Q: What does DFT (r2SCAN) give for V4BeSe7S (R3m)?
A: The total magnetic moment per atom is 0.46 μB/atom.

Task: estimate the a learned potential, harmonic, on a structure that the potential relaxed and DFT didn't result for CdGe2Te2I2 (P-3m1).
Answer: lowest zone-center optical phonon frequency (MLIP, imaginary shown as negative) 17 cm-1, ω_max(Γ) (MLIP, no LO-TO splitting) 210 cm-1, lowest cell-doubling zone-boundary phonon frequency (MLIP, imaginary modes shown as negative) 12 cm-1, wavenumber of the largest imaginary mode from a machine-learned force field (written as negative, 0 if absent) 0 cm-1, highest phonon frequency from a machine-learned interatomic potential 212 cm-1 and average vibrational frequency calculated with a machine-learned force field 102 cm-1